DFT results

rMS-RPBEl predicts that Al₂AuAgSc₂ in P3 has a calculated band gap of 0.00 eV.